Computed values

compound; space group; case; method; density of states N(E) averaged over approximately EF ± 0.2 eV [states/eV per atom]
orthorhombic PbGe; Pmma; on the lattice of SnGe; HSE06; 0.136